We ran scalar-relativistic Hartree-Fock on a neutral O atom interacting with a neutral Mg atom in vacuum (collision treated classically, repulsive wall only, lowest state found, as a function of relative translational energy) (remark: not checked against measurements) and found that its momentum-transfer cross section at 100 eV is 1.89 Å², its momentum-transfer cross section at 300 eV is 0.934 Å², its momentum-transfer cross section at 1000 eV is 0.403 Å² and its momentum-transfer cross section at 3000 eV is 0.153 Å². When an isolated pair of neutral W and Ir atoms (lowest electronic state found, classical scattering by the repulsive part of the potential, by centre-of-mass energy) is calculated with scalar-relativistic ωB97M-V (remark: not checked against measurements), the momentum-transfer cross section at 100 eV is 5.11 Å², the momentum-transfer cross section at 300 eV is 3.54 Å², the momentum-transfer cross section at 1000 eV is 2.17 Å² and the momentum-transfer cross section at 3000 eV is 1.29 Å². When an isolated pair of neutral Cu and Pb atoms (lowest electronic state found, classical scattering by the repulsive part of the potential, by centre-of-mass energy) is calculated with scalar-relativistic PBE0 (remark: not checked against measurements), the momentum-transfer cross section at 100 eV is 4.72 Å², the momentum-transfer cross section at 300 eV is 3.07 Å², the momentum-transfer cross section at 1000 eV is 1.73 Å² and the momentum-transfer cross section at 3000 eV is 0.958 Å². We ran scalar-relativistic CCSD(T) on an isolated pair of neutral Ge and Rb atoms (lowest electronic state found, classical scattering by the repulsive part of the potential, by centre-of-mass energy) (remark: not checked against measurements) and found that its momentum-transfer cross section at 100 eV is 4.44 Å², its momentum-transfer cross section at 300 eV is 2.64 Å², its momentum-transfer cross section at 1000 eV is 1.42 Å² and its momentum-transfer cross section at 3000 eV is 0.748 Å². We ran scalar-relativistic r2SCAN on a neutral Ti atom interacting with a neutral Hg atom in vacuum (collision treated classically, repulsive wall only, lowest state found, as a function of relative translational energy) (remark: not checked against measurements) and found that its momentum-transfer cross section at 100 eV is 4.61 Å², its momentum-transfer cross section at 300 eV is 2.86 Å², its momentum-transfer cross section at 1000 eV is 1.59 Å² and its momentum-transfer cross section at 3000 eV is 0.853 Å². We ran scalar-relativistic ωB97M-V on a neutral Na atom interacting with a neutral Pb atom in vacuum (collision treated classically, repulsive wall only, lowest state found, as a function of relative translational energy) (remark: not checked against measurements) and found that its momentum-transfer cross section at 100 eV is 3.98 Å², its momentum-transfer cross section at 300 eV is 2.41 Å², its momentum-transfer cross section at 1000 eV is 1.22 Å² and its momentum-transfer cross section at 3000 eV is 0.606 Å². When a neutral Sb atom interacting with a neutral Pt atom in vacuum (collision treated classically, repulsive wall only, lowest state found, as a function of relative translational energy) is calculated with scalar-relativistic MP2 (remark: not checked against measurements), the momentum-transfer cross section at 100 eV is 5.68 Å² and the momentum-transfer cross section at 300 eV is 3.80 Å². When an isolated neutral Co–Co atom pair (collision treated classically, repulsive wall only, lowest state found, as a function of relative translational energy) is calculated with scalar-relativistic r2SCAN (remark: not checked against measurements), the momentum-transfer cross section at 100 eV is 3.04 Å², the momentum-transfer cross section at 300 eV is 1.91 Å², the momentum-transfer cross section at 1000 eV is 1.04 Å² and the momentum-transfer cross section at 3000 eV is 0.558 Å².